Calculated properties

When Zr6C2B in P-31m (on the lattice of Zr6C2N) is calculated with PBEsol, the density of states within about 0.2 eV of the Fermi level is 0.827 states/eV per atom.
When Pb<sub>3</sub>SnO<sub>6</sub> in R-3 (under 1.5 GPa) is calculated with HSE06, the lattice constant a is 5.884 Å, the lattice constant c is 14.12 Å, the density is 9.840 g/cm³, the mean distance to the nearest neighbour is 2.167 Å, the shortest distance from Pb to its first shell of neighbours is 2.158 Å and the longest distance from Pb to its first shell of neighbours is 2.635 Å.
We ran r2SCAN on CaZn3O4 in P-43m and found that its lowest optical phonon at the zone centre (negative if imaginary) is 136.3 cm⁻¹, its mean lattice thermal conductivity at 300 K is 16.95 W/(m K) and its mean lattice thermal conductivity at 300 K with a single isotope of each element is 17.70 W/(m K).
We ran TM on KCP in Cc and found that its formation energy is 0.52 eV per atom.